DFT results

free-standing Hf0.5Zr0.5O2 slab (parent phase: antipolar orthorhombic Pbca, orientation: (100), cation layers: 6), indexed on a 10.0 × 5.2 × 5.1 Å cell, Hf and Zr in alternate planes, at -1.5% biaxial strain, bare by HSE06 on r²SCAN+rVV10 geometries (remark: not checked against measurements; it may have no barrier to the lower form; only metastable) → surface energy σ (mean of both faces, relative to the equally strained crystal) 1.90 J/m2, energy relative to the unstrained bulk monoclinic (P21/c) phase 583.9 meV per cation, unsigned vacuum potential jump ΔV_vac between opposite faces 0.40 eV